ωB97X-D3(BJ) run on Sn(N(CH3)2)4 + SiH4 → Sn(N(CH3)2)3(SiH3) + HN(CH3)2 (silylation, gas phase) finished: first reactant's reacting Sn–N bond length = 2.01 Å, BO_Mayer(Sn–N) of the reacting bond in reactant 1 = 0.87, Sn Hirshfeld charge (first reactant) = 0.66 e, d(H–Si) of the reacting bond in the second reactant = 1.48 Å, Mayer bond order in reactant 2 of the H–Si bond involved in the reaction = 0.96